{"formula": "PdSeO3", "sg": "P21/m", "case": "sheet, 1 layer", "xc": "DFT (LDA)", "ionisation energy [eV]": 5.47}
{"formula": "Zr2PbSi(100) slab", "sg": "Pmn21, No. 31", "case": "slab thickness = 6.0 Å", "xc": "DFT-PBE", "average nearest-neighbor distance [Å]": 2.789, "film thickness measured between the outermost atomic centers [Å]": 4.757, "smallest interatomic separation [Å]": 2.697}
{"formula": "In3PAs2(11-20) slab", "sg": "P3m1, No. 156", "case": "slab thickness = 4.2 Å", "xc": "PBE+D3(BJ)", "ionisation energy [eV]": 5.07}
{"formula": "TiCuSb", "sg": "P63/mmc", "xc": "DFT-PBEsol", "volume per atom [Å3/atom]": 16.6}